Computed values

- monoclinic Cs2SrP2O7 in C2/c: r2SCAN electric field gradient Vzz at Cs -7.27 ×10²¹ V/m², (Vxx − Vyy)/Vzz at the Cs site 0.73, magnitude of CQ(Cs) 0.603 MHz, highest NQR transition frequency for Cs 0.122 MHz, electric field gradient Vzz at Sr 4.40 ×10²¹ V/m², (Vxx − Vyy)/Vzz at the Sr site 0.36
- triclinic C8H26Br6O4S4Te in P-1: r²SCAN+rVV10 average volume of carbon atoms by Bader partitioning 11.1 Å3, average volume of hydrogen atoms by Bader partitioning 5.7 Å3, average volume of oxygen atoms by Bader partitioning 17.9 Å3, average volume of tellurium atoms by Bader partitioning 19.5 Å3, average volume of sulfur atoms by Bader partitioning 16.8 Å3, average volume of bromine atoms by Bader partitioning 37.6 Å3
- hexagonal La3Mg3Pd2Pt in P-62m: r2SCAN ε2 at 3 eV excluding the intraband (Drude) term 9.0, ε2 at 5 eV excluding the intraband (Drude) term 5.5
- ZnV2Te4 in I41/amd: r²SCAN+rVV10 absolute value of the spin moment μS at the V site (SOC included) 2.11 μ_B, net spin moment with SOC 4.10 μB per formula unit